r2SCAN predicts that an O atom (bonded to 1 In, 1 Ga and 2 Zn; 2.71 Å from the defect) at an O vacancy holding one H (charge +1; as H on metal; the missing O was bonded to 1 In and 2 Ga; nearest metals Ga at 1.7 Å, In at 2.2 Å, Ga at 2.5 Å, Zn at 3.0 Å and Ga at 3.5 Å) in low-density non-crystalline InGaZnO4 (mass density 5.53 g/cm³) (remark: not checked against measurements; a learned potential made the glass; without the cell's charged background, about 0.2 eV higher per unit of positive charge; with the core hole its sign may differ) has a ΔE_B(O 1s, initial state) with respect to the pristine-film O average of 0.50 eV and an O 1s binding energy shift without final-state effects, relative to the same atom in the absence of the defect of 0.23 eV.